Simulation summary

[r2SCAN+rVV10//rev-vdW-DF2] reaction Ni(Me-amd)2* + H* → Ni(Me-amd)* + HMe-amd* on Ni-terminated δ-Ni2Si(100) (axes b < a < c), HMe-amd: N,N'-dimethylacetamidine, Me-amd: N,N'-dimethylacetamidinate (remark: the same calculation in rev-vdW-DF2 missed its lab check; the saddle is only one stage's, and another may be higher; the barrier may be far too high, as the path may not begin at the reactant's lowest pose; DFT didn't follow the whole path): E_act vs. separately adsorbed reactants = 0.89 eV
[r2SCAN-D4//ωB97X-D3(BJ)] Nb(SH) + SH dissociation channel of the isolated Nb(SH)2 molecule (remark: not checked against measurements): bond dissociation energy at 0 K = 3.64 eV
[RPBE on r2SCAN+rVV10 geometries] ferroelectric o-phase (Pca21) Hf0.5Zr0.5O2 (001) layer between two grounded W (110) contacts, 8 cation planes thick, ordered alloy, bcc W strained to fit the film, abrupt single-domain model, polarization counted from cubic fluorite, with 1 O removed for each outermost cation at its top interface, polarized toward the top interface (remark: not checked against measurements): shift in the top-electrode electron injection barrier, referenced to the stoichiometric interface = -1.28 eV
[r2SCAN+rVV10] pseudomorphic Nb on Al(100), 2 monolayers: work function Φ = 4.73 eV, min. distance, first deposited layer to substrate aluminum atoms = 2.87 Å, magnitude of the Hirshfeld spin moment per top-layer atom = 0.00 μ_B, top-layer εd relative to EF = 0.86 eV
[PBE0-D3(BJ)/SMD//B3LYP-D4 with 12 explicit outer waters] formation of [Ga(N2H5)(OH)(H2O)4]³⁺ from [Ga(H2O)6]³⁺ and N2H4 in water with loss of H2O, ligand, in any protonation state: hydrazine (remark: the same calculation in ωB97M-V/SMD missed its lab check; the method's mean absolute error on like measurements is 2.2 log units): log₁₀ K_bind (25 °C) = 1.6
[HSE06 on r2SCAN geometries] a-In–Ga–Zn–O with cation ratio In:Ga:Zn = 4:1:1, In atom (bonded to 5 O; 3.51 Å from the defect) at an O vacancy (charge 0; the missing O was bonded to 2 In, 1 Ga and 1 Zn; nearest metals Ga at 1.3 Å, In at 2.0 Å, In at 2.4 Å, Zn at 2.5 Å and In at 3.5 Å) (remark: such values missed their lab check, which had only other elements; a learned potential made the glass): C_Q(¹¹⁵In) = -201 MHz
[r2SCAN] amorphous gallium-zinc oxide (2:1 Ga:Zn), O atom (bonded to 2 Ga and 1 Zn; to 2 Ga and 2 Zn without the defect; 2.88 Å from the defect) at an O vacancy holding one H (charge +1; as H on metal; the missing O was bonded to 2 Ga and 1 Zn; nearest metals Ga at 1.8 Å, Zn at 2.2 Å, Ga at 2.8 Å, Ga at 3.1 Å and Ga at 3.3 Å) (remark: not checked against measurements; a learned potential made the glass; without the cell's charged background, about 0.2 eV higher per unit of positive charge; with the core hole its sign may differ): initial-state ΔBE(O 1s) vs. the O mean in the defect-free film = -0.14 eV, initial-state O 1s core-level shift (CLS) from the same atom's binding energy in the pristine structure = -0.06 eV
[r2SCAN+rVV10] single layer of MoS2 in which 5.7 sulfur atoms per nm² have each been exchanged for 2 O, removal of one surface atom as SO2(g), cell area 1.40 nm² (remark: not checked against measurements; a rebuilt layer, which a real surface needn't reach; an upper bound): lowest removal energy found among the sites, with any ligands supplied by the surface = 1.87 eV
[transition-state theory on r2SCAN+rVV10] clean (110) surface of tungsten, reaction AcOH → OAc* + H* (by O-H scission; AcOH = acetic acid), 1.13 nm² surface unit cell, gas-phase pressure of 10 Pa (remark: this method missed its lab check on sticking probabilities; the adsorbed molecule has a nearly broken bond; with estimated vibrations): activation energy for reaction out of the adsorbed state from the Arrhenius equation at 250 °C = 0.88 eV, log10 of the attempt frequency for reaction from the adsorbed state in s⁻¹ at 250 °C = 15.1, log10 of the surface reaction rate constant relative to the adsorbed state, k in s⁻¹, T = 250 °C = 6.6
[HSE06 ΔSCF on r2SCAN+rVV10 geometries] amorphous InGaZnO4 with 6.9 OH groups/nm², Cl atom (bonded to Ga of the surface; accepting an H bond from O) of reacted TaCl5 (split into Cl4Ta (on In and O) and Cl (on Ga)), θ = 0.86 nm⁻² (remark: its lab check passed, but had no case like this; one small patch, and a learned potential made the glass; the surface is metastable, as it has a lower form; other products may be lower): chlorine 2p3/2 ionisation energy referred to the adsorbate-free surface's vacuum level after calibration against a single measured line = 202.88 eV
[transition-state theory on ωB97M-V//r2SCAN+rVV10] amorphous SiO2 with 4.1 OH/nm², reaction O-H* + Hf(NEtMe)4 → O-Hf(NEtMe)3* + HNEtMe (Hf(NEtMe)4 = tetrakis(ethylmethylamido)hafnium) at a full inhibitor layer of bis(dimethylamino)dimethylsilane (bound by SiMe2(NMe2)2 + H* → SiC4H12N* + C2H7N; 2.1 per nm²), less one molecule per cell,, 1.45 nm² surface unit cell, gas-phase pressure of 10 Pa (remark: not checked against measurements; one patch of a glass that a learned potential made; the reference layer relaxed to a lower form; the slab has a lower form; with estimated vibrations): log10 of the site-normalised net rate (s⁻¹) at 150 °C, parallel reactions not considered = 4.0, log10 of the site-normalised net rate (s⁻¹) at 250 °C, parallel reactions not considered = 3.2, log10 of the site-normalised net rate (s⁻¹) at 350 °C, parallel reactions not considered = 2.2
[r2SCAN+rVV10] pseudomorphic Rh/Pd(111), 2 ML film (remark: the program warned about an electronic state; the slab's magnetism may be an artefact): work function Φ = 5.02 eV, min. distance, first deposited layer to substrate palladium atoms = 2.73 Å, Bader charge per atom in the first layer = 0.08 e, magnitude of the Hirshfeld spin moment per top-layer atom = 1.26 μ_B, top-layer εd relative to EF = -1.83 eV
[r2SCAN+rVV10] HfO2:Sc (6.25 cat%) in the monoclinic P21/c phase with compensating V_O on 1.56% of sites, Hf30Sc2O63 SQS supercell, one configuration, matched to the polar phase's (001) plane at +3% biaxial strain, own lowest-energy orientation: crystal volume per cation-sublattice site = 34.81 Å3, mean of the two in-plane normal stresses (positive in tension) = 4.1 GPa
[transition-state theory on r2SCAN+rVV10] wurtzite CoO(0001) with 5.7 bridging OH per nm² (a model of cobalt's native oxide), reaction Ru(tmm)(CO)3 → C7H5O3Ru* + H* (by C-H scission, and then H2O leaves to the gas; Ru(tmm)(CO)3 = tricarbonyl(trimethylenemethane)ruthenium) at a full inhibitor layer of acetylacetone (enol) (bound by Hacac + OH* → C5H7O2* + H2O; 2.8 per nm²), 1.40 nm² cell, gas at 10 Pa (remark: not checked against measurements; with estimated vibrations): log10 of the site-normalised net rate (s⁻¹) at 150 °C, parallel reactions not considered = -26.3, log10 of the site-normalised net rate (s⁻¹) at 250 °C, parallel reactions not considered = -20.7, log10 of the site-normalised net rate (s⁻¹) at 350 °C, parallel reactions not considered = -16.9
[HSE06 on r2SCAN geometries] a-In–Ga–Zn–O with cation ratio In:Ga:Zn = 5:1:3, In atom (neighbours O at 2.14, 2.18, 2.27, 2.28, 2.31 and 2.33 Å; nearest metal In at 3.15 Å; 4.12 Å from the defect) at an O vacancy (charge +1; the missing O was bonded to 4 In; nearest metals In at 2.0 Å, In at 2.0 Å, In at 2.3 Å, In at 3.6 Å and In at 3.7 Å) (remark: not checked against measurements; a learned potential made the glass; it may ionize in a larger cell; this method's Ga and In couplings were 30 to 70% too small in two measured radicals; the isotropic part lacks core polarization; this form is never the stable one in HSE06): isotropic hyperfine parameter a for In-115 = 108 MHz, ¹¹⁵In hyperfine coupling tensor principal component (smallest in magnitude) = 107 MHz, ¹¹⁵In hyperfine interaction along the principal axis of second-strongest coupling = 108 MHz, largest-magnitude principal value of the ¹¹⁵In hyperfine tensor = 109 MHz
[PBEsol on r2SCAN geometries] gallium(III) nitride (#186), Ge substituting for Ga at a prismatic stacking fault (PSF) on (11-20), displacement vector 1/2[1-101], charge state +1 (remark: not checked against measurements): segregation energy at the site closest to the fault plane (negative = bound) = 0.026 eV, ΔE_seg (most favorable site near the fault, negative = segregation favored) = -0.114 eV
[ωB97X-D3(BJ)] gaseous NbCl4(NCO), name: tetrachloro(isocyanato)niobium: shortest distance from the central niobium atom to a ligand chlorine atom = 2.259 Å, longest centre–ligand distance r_max(Nb–Cl) = 2.311 Å, Nb–N distance = 1.971 Å, θ_min(Cl–Nb–Cl) = 90 degrees, maximum Cl-Nb-Cl angle = 120 degrees, min ∠Cl-Nb-N = 89 degrees
[r2SCAN-D4//PBE0-D3(BJ)] gas-phase reaction Zr(CH2Ph)(NMe2)3 → Zr(NMe2)3 + CH2Ph (remark: not checked against measurements): bond-breaking enthalpy at 298 K = 254.6 kJ/mol
[PBE0-D3(BJ)//ωB97X-D3(BJ)] gas-phase dissociation TaCpCl4 → TaCpCl3 + Cl (remark: not checked against measurements): bond dissociation energy at 0 K = 3.32 eV
[r2SCAN-D4//ωB97X-D3(BJ)] scission of the bond to F in gaseous CH2=CF yielding CH2C, parent molecule: 1-fluorovinyl radical (remark: not checked against measurements): bond dissociation energy at 0 K = 4.30 eV
[HSE06] aluminum arsenide, Mg at an interstitial site (Mg_{i}) (remark: a further charge may be stable; a lower state may be missing; the guest may have taken a host atom's site; this method missed its lab check): lowest stable charge state q = 0.00 e
[r2SCAN] α-aluminum oxide (#167), Ni substitutional on Al (Ni_{Al}), net charge +1 e (remark: such values missed their lab check, which had only other elements): initial-state Al 2p core-level shift ΔEB with respect to the perfect crystal for the atom at 2.6 Å from the defect centre = 0.58 eV, ΔEB(Al 2p) relative to the perfect crystal (initial state, mean of 3 atoms 2.8 Å from the defect centre) = 0.40 eV, ΔEB(Al 2p) relative to the perfect crystal (initial state, mean of 2 atoms 3.3 Å from the defect centre) = 0.36 eV, initial-state Al 2p core-level shift ΔEB with respect to the perfect crystal for the atom at 3.5 Å from the defect centre = 0.45 eV
[r2SCAN on r2SCAN+rVV10 geometries] Si52N56H16 model of Si-rich a-SiN:H with 13% hydrogen content, reaction Si-Si + HF → Si-F + H-Si of one molecule with one Si-Si bond, one representative bond, r = 2.41 Å, attacked atom Si (neighbors H ×1, N ×2, Si ×1), leaving atom Si (neighbors N ×3, Si ×1, angles to the bond 107°/110°/111°) (remark: the same calculation in r2SCAN+rVV10 missed its lab check on reaction energies; the glass is a bond-switching model): E(product) − E(empty glass) − E(free molecule) = -0.85 eV
[ωB97M-V//ωB97X-D3(BJ)] gaseous GaF3(NHMe2), name: (dimethylamine)trifluorogallium: weight of N-centered 2p orbitals in the vertical-ionization hole orbital = 45 %, weight of F-centered 2p orbitals in the vertical-ionization hole orbital = 25 %, weight of H-centered 1s orbitals in the vertical-ionization hole orbital = 15 %, weight of C-centered 2p orbitals in the vertical-ionization hole orbital = 9 %, RMS radius of the orbital vacated by vertical ionization = 1.9 Å